Calculated properties

Q: What does HISS give for the (101) surface of HfTa5Mo4 (space group P4/mmm) (9.5 Å film)?
A: The E_vac − E_F is 3.68 eV.